DFT results

| Compound | Symmetry | Method | V/N [A^3/atom] |
|---|---|---|---|
| BaPb3 | R-3m | DFT-r2SCAN | 34.2 |